DFT-r2SCAN gives intermetallic ZnSnBi2 (R3m, #160) a mean atomic volume of 34.5 Å3/atom.
DFT-r2SCAN gives KHI2 (P63/mmc) an E_form of -0.93 eV atom⁻¹.